Simulation summary

1. LaCe2Pd2Cu2Si4 [Immm]: r2SCAN meta-GGA mean atomic volume 19 A^3/atom
2. anti-Ruddlesden–Popper Ca4As2O [I4/mmm]: r2SCAN meta-GGA ∂E_g/∂p -21.8 meV/GPa, theoretical hydrostatic deformation potential of the gap (dE_g/dlnV) 1.36 eV, theoretical dE_g^dir/d ln V 1.10 eV, bulk modulus −V(∂P/∂V) 62.4 GPa
3. C9H13N3O [P-1, No. 2]: r²SCAN+rVV10 closest H–N contact distance 1.01 angstrom, closest C–H contact distance 1.08 angstrom, closest C–O contact distance 1.25 angstrom, closest C–N contact distance 1.33 angstrom, nearest-neighbour C–C distance 1.38 angstrom
4. C4MoNTi4 [R-3m, No. 166]: r2SCAN meta-GGA ρλ along the worst axis 16.1 ×10⁻¹⁶ Ω m²
5. GaRh5Y6 [Immm, No. 71]: r2SCAN meta-GGA V_zz at the Ga nucleus -1.43 ×10²¹ V/m², (V_xx − V_yy)/V_zz at the Ga site 0.73, modulus of the gallium nuclear quadrupole coupling e²Qq/h 5.90 MHz, highest NQR transition frequency for Ga 3.20 MHz
6. Cl6MgSnV [P-31c, No. 163]: r²SCAN+U occupied Cl 3p band centre relative to the VBM -3.59 eV
7. Ag2BaNa2Sb2 [R-3m, No. 166]: r²SCAN+rVV10 5p orbital population per Sb atom (occupied states) 4.6, occupied Sb 5p band centre relative to the VBM -2.33 eV
8. AlAu2Ba6 [Fmmm, No. 69]: r²SCAN+rVV10 mean Ba Bader volume 40.6 Å^3, mean Au Bader volume 44.1 Å^3, mean Al Bader volume 46.5 Å^3
9. B2Ru5Sc2Si [P4/mbm, No. 127]: r2SCAN meta-GGA (remark: metallic, and in good metals electrons carry most of the heat) ratio of bulk modulus to shear modulus 2.11, speed of longitudinal sound waves 6.84 km/s, transverse sound velocity 3.68 km/s, mean sound speed 4.11 km/s, Debye temperature (Θ_D) 524 K, theoretical minimum κ_L 1.4 W/mK
10. PdZn3 [I4/mmm]: r2SCAN meta-GGA real part of the dielectric function at 633 nm -7.0, imaginary dielectric function ε_2(633 nm) 17
11. Cl5OReTl2 [I4mm, No. 107]: r²SCAN+rVV10 mean Tl Bader volume 29.1 Å^3, mean Re Bader volume 12.2 Å^3, mean O Bader volume 17.4 Å^3, mean Cl Bader volume 26.6 Å^3
12. AlMo4Se8 [F-43m, No. 216]: r2SCAN meta-GGA electron DOS mass m_de 6.6 m_e, effective conduction band density of states (300 K) 4.3e+20 cm^-3, gap to the next-higher conduction band in the same spin channel 0.90 eV, energy separation to the opposite-spin conduction band minimum 0.80 eV, valence-band hole effective mass 4.2 m_e, hole DOS mass m_dh 4.0 m_e